We ran transition-state theory on HSE06-D3(BJ)//r2SCAN+rVV10 on the reaction N-[C3H7Cl2Si]* + Hf(NMe2)4 → N-Hf(NMe2)3* + [C3H7Cl2Si]NMe2 (Hf(NMe2)4 = tetrakis(dimethylamido)hafnium) at a full inhibitor layer of trichloro(propyl)silane (bound by Si(nPr)Cl3 + H* → SiC3H7Cl2* + HCl; 2.6 per nm²) on amorphous Si3N4 with surface densities of 4.3 NH2 and 4.3 NH per nm² (cell footprint 1.16 nm², gas pressure set to 10 Pa) (remark: not checked against measurements; from a constrained structure, not a true saddle; its edge-sharing tetrahedra may be unusually reactive; one patch of a glass that a learned potential made; the slab has a lower form; with estimated vibrations) and found that its log10 k_fwd (k_fwd in s⁻¹, adsorbed reactant) at 250 °C is -48.4.
When the reaction O-H* + Hf(MeCp)2Me2 → O-Hf(MeCp)Me2* + MeCpH (Hf(MeCp)2Me2 = dimethylbis(methylcyclopentadienyl)hafnium) at a full inhibitor layer of butanethiol (bound by BuSH + OH* → C4H9S* + H2O; 3.3 per nm²), less one molecule per cell, on amorphous HfO2 with 6.7 OH per nm² (1.19 nm² cell, gas at 10 Pa) is calculated with transition-state theory on optB88-vdW//r2SCAN+rVV10 (remark: not checked against measurements; an unconfirmed saddle; one patch of a glass that a learned potential made; with estimated vibrations), the log10 k_fwd (k_fwd in s⁻¹, adsorbed reactant) at 250 °C is 0.1.
When the reaction Mo(CO)6 → Mo(CO)5* + CO at a full inhibitor layer of benzenethiol (bound by PhSH + OH* → C6H5S* + H2O; 2.7 per nm²) on amorphous Al2O3 film surface with an areal OH density of 7.2/nm² (cell footprint 1.11 nm², gas pressure set to 10 Pa) is calculated with transition-state theory on HSE06-D3(BJ)//r2SCAN+rVV10 (remark: not checked against measurements; an unconfirmed saddle; one patch of a glass that a learned potential made; the slab has a lower form; with estimated vibrations), the log10 k_fwd (k_fwd in s⁻¹, adsorbed reactant) at 250 °C is -14.0.
When the reaction [C4H10O2Si]H* + MoO2Cl2 → [C4H10O2Si]MoO2Cl* + HCl at a full inhibitor layer of butyltrihydroxysilane (bound by Si(nBu)(OH)3 + H* → SiC4H11O2* + H2O; 2.8 per nm²), less one molecule per cell, on amorphous SiO2 film surface with an areal OH density of 4.1/nm² (cell footprint 1.45 nm², gas pressure set to 10 Pa) is calculated with transition-state theory on rev-vdW-DF2//r2SCAN+rVV10 (remark: not checked against measurements; an unconfirmed saddle; one patch of a glass that a learned potential made; the slab has a lower form; with estimated vibrations), the log10 k_fwd (k_fwd in s⁻¹, adsorbed reactant) at 400 °C is 8.5.
We ran transition-state theory on optB88-vdW//r2SCAN+rVV10 on the reaction HfCl4 → HfCl3* + Cl* at a full inhibitor layer of acetylacetone (enol) (bound by Hacac → C5H7O2* + ½ H2; 2.5 per nm²) on clean (0001) facet of Ru (cell footprint 1.57 nm², gas pressure set to 10 Pa) (remark: not checked against measurements; the inhibitors move aside, over an unknown barrier; with estimated vibrations) and found that its log10 k_fwd (k_fwd in s⁻¹, adsorbed reactant) at 250 °C is 8.5.
We ran transition-state theory on optB88-vdW//r2SCAN+rVV10 on the reaction [C2HN3]H* + RuO4 → [C2HN3]ORuO2(OH)* at a full inhibitor layer of 1,2,4-triazole (bound by triazole → C2H2N3* + ½ H2; 5.6 per nm²) on bare TiN(100) (1.78 nm² cell, gas at 10 Pa) (remark: not checked against measurements; with estimated vibrations) and found that its log10 k_fwd (k_fwd in s⁻¹, adsorbed reactant) at 250 °C is -3.4.
We ran transition-state theory on optB88-vdW//r2SCAN+rVV10 on the reaction [C4H12NSi]* + MoCp2H2 → H* + [C4H12NSi]MoH(C5H5)2* (MoCp2H2 = bis(cyclopentadienyl)dihydridomolybdenum) at a full inhibitor layer of bis(dimethylamino)dimethylsilane (bound by SiMe2(NMe2)2 → SiC4H12N* + C2H6N*; 1.3 per nm²) on clean (110) facet of W (cell footprint 1.48 nm², gas pressure set to 10 Pa) (remark: not checked against measurements; from a constrained structure, not a true saddle; with estimated vibrations) and found that its log10 k_fwd (k_fwd in s⁻¹, adsorbed reactant) at 250 °C is -15.7.
When the reaction MoO2Cl2 → MoO2Cl* + Cl* at a full inhibitor layer of hexanethiol (bound by HexSH → C6H13* + S* + ½ H2; 2.6 per nm²) on clean (110) facet of Mo (cell footprint 1.54 nm², gas pressure set to 10 Pa) is calculated with transition-state theory on optB88-vdW//r2SCAN+rVV10 (remark: not checked against measurements; a higher saddle may lie on the way; from a constrained structure, not a true saddle; the inhibitors move aside, over an unknown barrier; with estimated vibrations), the log10 k_fwd (k_fwd in s⁻¹, adsorbed reactant) at 400 °C is 10.8.